Simulation summary

When ordered Hf0.5Ti0.5Ge in P21/m, #11 is calculated with DFT-PBEsol, the mean distance from the Ge site to its 9 nearest neighbours is 2.701 Å.